Mg3W7N12 (P-31m), element: N, hole: whole | r2SCAN, with a whole hole | first inflection of the N K edge with a whole hole: 397.6 eV | first peak of the N K edge with a whole hole: 399.3 eV | cross-section at the first peak of the N K edge with a whole hole: 1.936 Mb | tallest peak of the N K edge with a whole hole: 399.3 eV